Simulation summary

- nickel titanium trioxide in R-3: rigid-ion Morse (force field) relative energy vs. the R32 ordering with 88% heteroatomic pairs 68.22 meV per atom